Simulation summary

compound; space group; theory; band centre from the Fermi level (filled shells, Sb 5s) [eV]; electrons per atom (filled shells, Sb 5p); electrons per atom (filled shells, Te 5s); band centre from the Fermi level (filled shells, Te 5s) [eV]; electrons per atom (filled shells, Te 5p); band centre from the Fermi level (filled shells, Te 5p) [eV]
Ba2GeSbTe5; #36; r2SCAN+rVV10; -9.33; 2.7; 1.8; -11.26; 4.7; -2.69